DFT results

formula & space group & system & method & result & experimental value \\
\hline
Zn2PtSc & No. 59 & - & DFT-r2SCAN & magnetic moment per atom 0.00 Bohr magnetons per atom & - \\
Cs3PS3 & No. 198 & - & HSEsol & E_form -1.07 eV per atom & - \\
TiCl2F & Immm & transition: Néel & r2SCAN+U fit to orders, mean field & mean-field Néel temperature T_N from energy mapping 45 K & - \\
ordered Mg0.5Zn0.5Pt & No. 123 & - & DFT-r2SCAN & magnetic moment per atom 0.00 Bohr magnetons per atom & - \\
BiSrO2Cl & No. 107 & - & r2SCAN+rVV10 & E_form -2.26 eV per atom & - \\
Al2Th & No. 191 & - & DFT-r2SCAN & bulk modulus 91 GPa & - \\
MoNaBr4 & No. 109 & - & DFT-r2SCAN & magnetic moment per atom 0.00 Bohr magnetons per atom & - \\
CoO & No. 194 & - & DFT-HSE06 & calculated band gap 3.14 eV & - \\
PtTi3B4 & No. 187 & - & DFT-PBE & magnetic moment per atom 0.00 Bohr magnetons per atom & - \\
BaLa2FeS5 & I4/mcm & - & DFT-PBE & calculated band gap 0.18 eV & - \\
Mn4Mg2As3 & No. 129 & - & DFT-r2SCAN & calculated density 5.37 g/cm^3; energy relative to competing phases 50 meV atom⁻¹; cohesive energy of the solid 3.22 eV per atom; DOS at the Fermi level 0.29 per eV per atom & - \\
Ga3Hf2 & No. 43 & - & DFT-r2SCAN & E_form -0.56 eV per atom & - \\
GaLuO3 & No. 148 & - & DFT-r2SCAN & calculated density 8.44 g/cm^3; energy relative to competing phases 121 meV atom⁻¹; cohesive energy of the solid 6.02 eV per atom & GaLuO3 (phase not stated): density 8.8 g/cm³ \\
EuH2 & No. 62 & - & DFT-PBE & maximum on-site magnetic moment 6.52 μ_B; magnetization 2.05 T; energy of the lowest non-ferromagnetic order relative to the ferromagnetic state 21 meV per magnetic atom & - \\
NaAlC & P4/nmm & - & DFT-r2SCAN & magnetic moment per atom 0.00 Bohr magnetons per atom & - \\
MnSbO4 & No. 109 & - & r2SCAN+rVV10 & calculated density 6.10 g/cm^3; energy relative to competing phases -10 meV atom⁻¹; cohesive energy of the solid 4.79 eV per atom; DOS at the Fermi level 0.12 per eV per atom & - \\
PdNiCs2Cl6 & No. 225 & - & r2SCAN+U & magnetic moment per atom 0.00 Bohr magnetons per atom & - \\
Ta2EuK2O7 & No. 139 & - & DFT-r2SCAN & atomic volume 14.3 Å³ per atom & - \\
Ba5Nb2O11 & No. 12 & - & DFT-r2SCAN & magnetic moment per atom 0.00 Bohr magnetons per atom & - \\
α-quartz GeO2 & No. 152 & - & r2SCAN+rVV10 & magnetic moment per atom 0.00 Bohr magnetons per atom & - \\
Mn9O8Cl2 & No. 115 & - & r2SCAN+U & E_form -1.88 eV per atom & - \\
Pt4Mn4B & No. 123 & - & DFT-r2SCAN & atomic volume 13.9 Å³ per atom & - \\
Rb2AgC2N2 & No. 2 & - & DFT-r2SCAN & calculated band gap 2.39 eV & - \\
BiSI & No. 62 & - & DFT-r2SCAN & atomic volume 35.9 Å³ per atom & - \\